Simulation summary

1. Ga6NP5 (space group C222), +2.4% biaxial strain parallel to (001): DFT (PBE) lattice parameter a 5.484 Å, unit cell dimension b 16.35 Å, c lattice constant 5.240 Å, theoretical density 4.151 g/cc, mean nearest-neighbour (NN) spacing 2.258 Å, smallest first-neighbour distance of phosphorus 2.362 Å
2. Mn3Fe3Ga2 (space group C2/m), +0.8% biaxial strain parallel to (010): DFT (PBEsol) lattice parameter a 7.921 Å, unit cell dimension b 3.583 Å, c lattice constant 7.442 Å, theoretical density 8.423 g/cc, mean nearest-neighbour (NN) spacing 2.491 Å, smallest first-neighbour distance of iron 2.494 Å